Calculated properties

AuSbO4 [I-4] / r2SCAN / me* 0.49 m0
ordered Cd₀.₇₅Hg₀.₂₅S₀.₅Se₀.₅ [Pmm2] / r2SCAN / me* 0.08 m0
CdIn₂SiN₄ [I4̄2m] / PBEsol / me* 0.12 m0
ordered In₀.₅Al₀.₂₅Ga₀.₂₅P₀.₅Sb₀.₅ [Cm] / MGGAC / me* 0.34 m0
ordered Mg₀.₄Cd₀.₄Zn₀.₂S [Cm] / r2SCAN+D3(BJ)-ATM / me* 0.23 m0
CdSrICl₃ [R3m] / optB88-vdW / me* 0.50 m0
AgCdICl₂ [Cm] / PBEsol / me* 0.28 m0
rubidium gold copper selenide (Rb₂AuCuSe₂) [C2/m] / PBEsol / me* 0.32 m0